Computed values

- orthorhombic Al2GeO5 (Cmcm), temperature: 300, carriers: holes, doping: 19: DFT (r2SCAN) effective polar-mode energy Epo 81 meV, longitudinal elastic modulus (AMSET input) 362 GPa
- rhombohedral LiCa2Pd3 (R-3m): DFT (r2SCAN) formation energy from the elements -0.64 eV per atom
- orthorhombic MgRu2Ir3 (Pmn2_1): DFT (r2SCAN) density 15.72 g/cm³, E_hull (compound itself excluded from the hull) 42 meV/atom, cohesive energy 6.10 eV per atom, density of states at the Fermi level 0.74 per eV per atom
- AlGe8Sb (R3m): hybrid DFT (HSE06) theoretical lowest direct bandgap 0.31 eV
- V2BrClF4 (P2/m), temperature: 300: r2SCAN+U+rVV10 (remark: without scattering by spins) average κL at 300 K without isotope scattering (r2SCAN+U, phonon BTE) 5.45 W/m·K
- orthorhombic CuPS (Pnma): DFT (r2SCAN) hyperbolic bandwidth 0.00 eV, CIELAB chroma C*ab 6, CIE L* 65, CIE a* 0.00, colour coordinate b* -6, solar absorptance of a flat surface 66 %
- monoclinic Er2MoO6 (P2/c), temperature: 300: Boltzmann equation in the hybrid HSE06 directionally averaged HSE06 κL at 300 K 3.78 W/m·K, smallest eigenvalue of κ_lat (HSE06, phonon BTE, T = 300 K) 3.22 W/m·K, ratio of maximum to minimum directional lattice thermal conductivity at 300 K from the Boltzmann transport equation with HSE06 1.40, mean fractional phonon linewidth ⟨Γ/ω⟩ at T = 300 K from HSE06 2.4 %, proportion of lattice thermal conductivity due to interband phonon tunnelling at 300 K (Boltzmann transport, HSE06) 13.80 %
- cubic LaAs3O6 (P4_332): hybrid DFT (HSE06) theoretical lowest direct bandgap 4.62 eV, theoretical Eg (with SOC) 4.60 eV, density 4.46 g/cm³, E_hull (compound itself excluded from the hull) 135 meV/atom
- hexagonal DyIr3Be2 (P6/mmm): DFT (r2SCAN) (remark: 4f moments left out) total magnetic moment per atom 0.00 μ_B/atom
- orthorhombic Be2ZnPo3 (Fdd2), temperature: 300: DFT (r2SCAN) maximum directional lattice thermal conductivity at 300 K from the Boltzmann transport equation with r2SCAN 12.30 W/m·K, κL (avg., isotopically pure, 300 K, r2SCAN-BTE) 11.12 W/m·K, four-phonon scattering rate of heat-carrying phonons normalized to their total rate at 300 K (Boltzmann equation, r2SCAN functional) 10.7 %, thermal-conductivity-weighted median phonon mean free path at 300 K from r2SCAN BTE calculations 236.9 nm, lattice thermal conductivity along the a axis at 300 K from the Boltzmann transport equation with r2SCAN 12.30 W/m·K, lattice thermal conductivity along the b axis at 300 K (BTE, r2SCAN) 9.52 W/m·K
- trigonal ZnWN2 (P3m1): hybrid DFT (HSE06) theoretical lowest direct bandgap 1.95 eV, density 10.99 g/cm³, E_hull (compound itself excluded from the hull) 9 meV/atom
- tetragonal Li4Ta4Co4NiGe5 (I-4): DFT (r2SCAN) incompressibility 159 GPa